Computed values

At the PBE+D3 level, an atomically thin sheet of HgGeBr$_5$Cl (remark: doubtful) shows an E$_{vac}$ − E$_{VBM}$ of 6.82 eV. According to HSEsol, an atomically thin sheet of SnSSe (remark: doubtful) has an E$_{vac}$ − E$_{VBM}$ of 6.38 eV. At the r²SCAN+D4 level, a sheet of InS shows an E$_{vac}$ − E$_{VBM}$ of 6.63 eV. According to HSE06, an atomically thin sheet of ScSbS$_3$ (remark: doubtful) has an E$_{vac}$ − E$_{VBM}$ of 6.87 eV. According to PBEsol0, a sheet of BN has an E$_{vac}$ − E$_{VBM}$ of 7.08 eV. At the PBEsol level, a sheet of Sc2Te3 shows an E$_{vac}$ − E$_{VBM}$ of 5.21 eV. At the rSCAN level, an atomically thin sheet of MgPbO$_2$ (under an in-plane biaxial strain of -1.5%) (remark: doubtful) shows an E$_{vac}$ − E$_{VBM}$ of 4.40 eV. According to HSE06@PBE, a sheet of W3MoS8 has an E$_{vac}$ − E$_{VBM}$ of 5.92 eV. According to PBEsol, a sheet of WMoTe4 has an E$_{vac}$ − E$_{VBM}$ of 4.85 eV. At the PBE level, a sheet of ReVS4 (+3% uniaxial strain along a shortest lattice vector) shows an E$_{vac}$ − E$_{VBM}$ of 5.61 eV. According to r2SCAN, an atomically thin sheet of chromium trichloride has an E$_{vac}$ − E$_{VBM}$ of 7.45 eV. At the optB88-vdW level, an atomically thin sheet of molybdenum dioxydibromide shows an E$_{vac}$ − E$_{VBM}$ of 6.71 eV. At the PBE level, an atomically thin sheet of boron monophosphide shows an E$_{vac}$ − E$_{VBM}$ of 5.23 eV. According to PBE, an atomically thin sheet of arsenic(III) selenide (in-plane uniaxial ε = +2.4%, ⊥ shortest lattice translation, other dimensions kept constant) has an E$_{vac}$ − E$_{VBM}$ of 5.19 eV. According to PBE0@PBE, an atomically thin sheet of MoSSe (remark: doubtful) has an E$_{vac}$ − E$_{VBM}$ of 6.57 eV. According to PBE+D3, an atomically thin sheet of SbInSe$_2$Te (remark: doubtful) has an E$_{vac}$ − E$_{VBM}$ of 5.15 eV. At the r2SCAN level, an atomically thin sheet of germanium monoselenide (under an in-plane biaxial strain of -1%) (remark: doubtful) shows an E$_{vac}$ − E$_{VBM}$ of 6.00 eV. At the PBE level, an atomically thin sheet of ordered In$_{0.5}$Ga$_{0.5}$O (remark: doubtful) shows an E$_{vac}$ − E$_{VBM}$ of 6.32 eV. According to PBEsol, an atomically thin sheet of ordered In$_{0.5}$Ga$_{0.5}$S$_{0.5}$Se$_{0.5}$ has an E$_{vac}$ − E$_{VBM}$ of 6.07 eV. At the r2SCAN level, a sheet of AlS (on the lattice of GaS) shows an E$_{vac}$ − E$_{VBM}$ of 6.28 eV. At the HSE06@PBE level, an atomically thin sheet of tin(IV) selenide (in-plane uniaxial ε = +2.4%, ⊥ shortest lattice translation, other dimensions kept constant) shows an E$_{vac}$ − E$_{VBM}$ of 6.54 eV. According to HSE06@PBE, an atomically thin sheet of Sn$_2$SbPCl$_2$ (remark: doubtful) has an E$_{vac}$ − E$_{VBM}$ of 5.50 eV. According to r2SCAN, an atomically thin sheet of ordered Hf$_{0.5}$Ti$_{0.5}$STe$_{0.25}$Se$_{0.75}$ (uniaxial strain ε$_{xx}$ = +1.5%, x ∥ shortest lattice vector) (remark: doubtful) has an E$_{vac}$ − E$_{VBM}$ of 5.71 eV. At the HSE06+D3(BJ) level, an atomically thin sheet of Al$_2$NCl (under an in-plane biaxial strain of +1.5%) shows an E$_{vac}$ − E$_{VBM}$ of 5.97 eV. At the PBE+D3 level, an atomically thin sheet of ordered Mg$_{0.5}$Zn$_{0.5}$Cl$_2$ shows an E$_{vac}$ − E$_{VBM}$ of 8.02 eV. At the r2SCAN level, an atomically thin sheet of ordered W$_{0.75}$Mo$_{0.25}$S$_{1.75}$Te$_{0.25}$ (remark: doubtful) shows an E$_{vac}$ − E$_{VBM}$ of 5.43 eV. According to r²SCAN+rVV10, an atomically thin sheet of ordered W$_{0.5}$Mo$_{0.5}$S$_{1.5}$Se$_{0.5}$ (remark: doubtful) has an E$_{vac}$ − E$_{VBM}$ of 6.09 eV. At the r2SCAN level, an atomically thin sheet of ordered TiS$_{1.5}$Se$_{0.5}$ shows an E$_{vac}$ − E$_{VBM}$ of 5.72 eV. At the PBEsol level, a sheet of ThTe2I2 shows an E$_{vac}$ − E$_{VBM}$ of 5.47 eV. At the PBEsol level, an atomically thin sheet of ordered HfTe$_{0.5}$Se$_{0.5}$S shows an E$_{vac}$ − E$_{VBM}$ of 5.43 eV. At the SCAN level, an atomically thin sheet of CdSnI$_4$ shows an E$_{vac}$ − E$_{VBM}$ of 6.07 eV. At the LDA level, an atomically thin sheet of Bi$_2$InSbSe$_6$ (remark: doubtful) shows an E$_{vac}$ − E$_{VBM}$ of 6.03 eV.